beta-tin silicon, +2.4% uniaxial strain along [110] by DFT (PBEsol) (remark: doubtful) => ΔE vs. the undeformed cell 4.493 meV/atom